{"formula": "CH3CH(CH3)OH adsorbed on the (0001) surface of ruthenium precovered with 1.3 hfac per nm²", "case": "1.59 nm² cell, hfac: hexafluoroacetylacetonate", "xc": "rev-vdW-DF2", "remark": "this method missed its lab check on clean surfaces; the clean surface's cell may differ in width", "change in adsorption energy from the clean surface (positive if weaker) [eV]": -0.49}